Within r2SCAN with HSE06 band edges, a lanthanum substitutional on germanium (La_Ge) in rutile GeO2 (remark: such peaks were too low in GaN; this method missed its lab check on levels) is found to have a vertical emission energy for radiative electron capture by the 0 state of 1.91 eV.